Simulation summary

When intact adsorbed EtSH on Ru(0001)-(2×2) with 0.25 ML of O in hcp sites (at a coverage of 0.99/nm²) is calculated with r2SCAN on r2SCAN+rVV10 geometries, the work function after adsorption is 4.30 eV.
When intact adsorbed Si(OEt)4 on bare Mo(110) (coverage 0.89 per nm²) is calculated with r2SCAN on r2SCAN+rVV10 geometries (remark: partly dissociated, with a bond stretched by over 18%), the work function after adsorption is 3.24 eV.